r²SCAN+rVV10 gives AgCuHgGeTe4 in I-4 a ΔHf of -0.10 eV per atom.
r²SCAN+rVV10 gives BiSb₃Te₆ in Pmc2₁ a ΔHf of -0.13 eV per atom.
GGA-PBEsol gives NbMoB in Cmcm a ΔHf of -0.55 eV per atom.
r²SCAN+rVV10 gives Sn₂Ti₅C₃ in R3̄m a ΔHf of -0.89 eV per atom.